First-principles data

At the PBEsol on HSE06 geometries level, a pair made of a carbon-for-boron substitution and a sulfur-for-nitrogen substitution in c-BN (charge +1, spin 1/2, about C3v symmetry, nucleus: B with 4 N at 1.55 to 1.61 Å, 2.6 Å from the atom with the most spin, mean of 6 alike) shows an isotropic ¹¹B hyperfine coupling a of 2.50 MHz, an axial ¹¹B hyperfine coupling b (A∥ = a + 2b) of 0.98 MHz, a quadrupole coupling eQVzz/h of ¹¹B of 0.60 MHz and a net spin on the atom (in its Voronoi cell) of 0.011 electrons.
At the PBEsol on HSE06 geometries level, B on Mg's site next to Ti on Mg's site in MgO [Fm-3m] (charge +1, spin 1, about C1 symmetry, nucleus: B with 3 O at 1.39 to 1.40 Å and 3 Mg at 2.40 to 2.46 Å, part of the defect, 3.13 Å from the atom with the most spin) shows an isotropic ¹¹B hyperfine coupling a of 16.4 MHz, an axial ¹¹B hyperfine coupling b (A∥ = a + 2b) of 0.95 MHz, a quadrupole coupling eQVzz/h of ¹¹B of 3.04 MHz and a net spin on the atom (in its Voronoi cell) of 0.033 electrons.
According to r²SCAN on HSE06 geometries, a pair made of a boron-for-silicon substitution and a sodium interstitial defect in alpha-quartz SiO2 (charge -1, spin 1/2, about C1 symmetry, nucleus: B with 4 O at 1.44 to 1.51 Å, part of the defect, 5.3 Å from the atom with the most spin) (remark: this charge is never the stable one; in a test radical the isotropic part was over 25% off the all-electron value) has an isotropic ¹¹B hyperfine coupling a of 0.10 MHz and an axial ¹¹B hyperfine coupling b (A∥ = a + 2b) of 0.14 MHz.
According to r²SCAN on HSE06 geometries, a pair made of a boron-for-silicon substitution and a boron-for-silicon substitution in zircon-type HfSiO4 (charge -1, spin 1/2, about C1 symmetry, nucleus: B with 4 O at 1.50 to 1.51 Å, part of the defect, 3.53 Å from the atom with the most spin) (remark: this charge is never the stable one; in a test radical the isotropic part was over 25% off the all-electron value) has an isotropic ¹¹B hyperfine coupling a of -1.44 MHz and an axial ¹¹B hyperfine coupling b (A∥ = a + 2b) of 0.49 MHz.
According to r²SCAN on HSE06 geometries, B on C's site next to B on Si's site in 3C-SiC [F-43m] (3C polytype, charge +1, spin 1/2, about Cs symmetry, nucleus: B with 3 C at 1.64 Å, part of the defect, 2.51 Å from the atom with the most spin) (remark: probably depends on the cell's size; in a test radical the isotropic part was over 25% off the all-electron value) has an isotropic ¹¹B hyperfine coupling a of -1.81 MHz and an axial ¹¹B hyperfine coupling b (A∥ = a + 2b) of -0.45 MHz.
According to r²SCAN on HSE06 geometries, B on Ga's site next to interstitial Ga in wurtzite GaN [P63mc] (charge 0, spin 1/2, about Cs symmetry, nucleus: B with 1 N at 1.32 Å and 2 Ga at 2.00 to 2.02 Å, part of the defect, 1.32 Å from the atom with the most spin) (remark: in a test radical the isotropic part was over 25% off the all-electron value) has an isotropic ¹¹B hyperfine coupling a of -15.5 MHz and an axial ¹¹B hyperfine coupling b (A∥ = a + 2b) of 16.8 MHz.
According to r²SCAN on HSE06 geometries, a pair made of antisite arsenic on the gallium sublattice and a boron-for-gallium substitution in GaAs (charge +1, spin 1/2, about Cs symmetry, nucleus: B with 4 As at 2.13 to 2.16 Å, part of the defect, 2.13 Å from the atom with the most spin) (remark: in a test radical the isotropic part was over 25% off the all-electron value) has an isotropic ¹¹B hyperfine coupling a of 7.88 MHz and an axial ¹¹B hyperfine coupling b (A∥ = a + 2b) of 1.41 MHz.
At the r²SCAN on HSE06 geometries level, a pair made of a boron-for-silicon substitution and a hafnium-for-silicon substitution in beta-Si3N4 [P6_3/m, #176] (charge 0, spin 1/2, about Cs symmetry, nucleus: B with 4 N at 1.56 to 1.69 Å, part of the defect, 1.59 Å from the atom with the most spin) (remark: in a test radical the isotropic part was over 25% off the all-electron value) shows an isotropic ¹¹B hyperfine coupling a of -19.5 MHz and an axial ¹¹B hyperfine coupling b (A∥ = a + 2b) of 1.74 MHz.